First-principles data

DFT-r2SCAN predicts that SrRh2Al4Si2 (strontium rhodium aluminum silicide) [P4/mmm, #123] has a shear modulus μ of 71 GPa and an elastic modulus (E) of 174 GPa.